Calculated properties

1. La₂RhPdB₂N₂ (P-4m2, tetragonal): HSE06 hybrid DFT formation energy per atom -1.17 eV atom⁻¹
2. CoPtNi₂Si₄ (Pm, monoclinic), +2% uniaxial deformation along [100], cell otherwise fixed: GGA-PBEsol density of states within about 0.2 eV of the Fermi energy 0.283 states/eV per atom, uniaxial stress (+ tensile, − compressive) 5.693 GPa
3. Sr₂ZnNSb (P2₁/m, monoclinic): SevenNet-0 (machine-learned potential) Hill shear modulus 16.65 GPa, E_Hill 43.60 GPa, Poisson's ratio (Voigt–Reuss–Hill average) 0.309, longitudinal sound speed in the polycrystalline material 3.505 km/s, transverse acoustic velocity vT in polycrystalline form 1.843 km/s, Debye temperature derived from elastic moduli 208.5 K
4. La₄NiO₈ (Cmmm, orthorhombic), under uniaxial strain of +1% in the [001] direction: GGA-PBEsol strain energy 0.524 meV atom⁻¹, uniaxial stress (+ tensile, − compressive) 1.345 GPa
5. Cu₃AsS₂Se₂ (Fmm2, orthorhombic): r2SCAN meta-GGA maximum distance from Se to its first-shell neighbors 2.418 Å
6. chalcopyrite copper gallium telluride (I-42d, tetragonal), +3% uniaxial deformation along [100], cell otherwise fixed: r2SCAN meta-GGA electron effective mass 0.06 m₀
7. Pd₃Al (Cmmm, orthorhombic): r2SCAN meta-GGA density of states within about 0.2 eV of the Fermi energy 0.479 states/eV per atom
8. NiPt₃O₈ (P-3m1, trigonal): LDA+U mean atomic volume 10.4 A^3/atom
9. C₄H₂₀B₄Br₂N₂O₆ (P-1, triclinic), at a pressure of 3 GPa: HSE06+D3(BJ) (remark: doubtful) hole effective mass (harmonic mean over directions) 3.362 m₀
10. WO₃ (tungsten trioxide) (P-42₁m, tetragonal), -2.4% uniaxial deformation along [001], cell otherwise fixed: r2SCAN meta-GGA strain energy 6.475 meV atom⁻¹, uniaxial stress (+ tensile, − compressive) -5.933 GPa
11. Au₂InBS₄ (I-4, tetragonal): optPBE-vdW density of states within about 0.2 eV of the Fermi energy 0.094 states/eV per atom
12. Li2HgSiSe4 (Aem2): GGA-PBEsol mean atomic volume 23.9 A^3/atom
13. Al₂SSe₂ (I4₁md, tetragonal): r2SCAN meta-GGA mean atomic volume 27.3 A^3/atom
14. Ti3S2Se2Te2 (P3m1): optB88-vdW (remark: doubtful: it includes the strain energy of another functional's geometry) formation energy per atom -0.99 eV atom⁻¹
15. Zr2CuGa3 (R-3m): r2SCAN meta-GGA ρ 7.678 g/cm³, average distance from each atom to its closest neighbor 2.708 Å, a 5.239 Å, unit-cell parameter c 12.42 Å, mean distance between the copper site and the 6 closest atoms 2.564 Å
16. Ta5Al (C2/m): PET-OMat-S (machine-learned potential) bulk modulus B0 168 GPa
17. Sr₂Ge₃Se₈ (C2/m, monoclinic), at a pressure of 1 GPa: HSE06 hybrid DFT computed min. direct gap 0.574 eV
18. GeC (germanium carbide) (R3m, rhombohedral), in the SiC lattice: GGA-PBEsol lowest optical-branch frequency at the BZ center (negative for an imaginary mode) 21.50 1/cm
19. Al₄As₃Sb (R3m, rhombohedral), under uniaxial strain of -1% in the [0001] direction: HSE06 hybrid DFT computed min. direct gap 1.525 eV, hole effective mass (harmonic mean over directions) 0.273 m₀, strain energy 0.986 meV atom⁻¹, uniaxial stress (+ tensile, − compressive) -1.246 GPa
20. WTe₃ (Cmcm, orthorhombic), in the NbTe₃ lattice: HSE06 hybrid DFT computed bandgap 0.00 eV
21. InAl4Sb4As (I-4): r2SCAN meta-GGA mean atomic volume 29.0 A^3/atom
22. NiCo₆In (P4/mmm, tetragonal), in the NiCo₆Al lattice: HSE06 hybrid DFT computed bandgap 0.00 eV
23. La₂Ni₄Sb₂CN (C2/m, monoclinic), under uniaxial strain of +1.5% in the [010] direction: r2SCAN meta-GGA computed bandgap 0.00 eV
24. Ag2PdSn (P3m1): LAK (remark: doubtful) average band velocity magnitude at EF 8.529 10⁵ m/s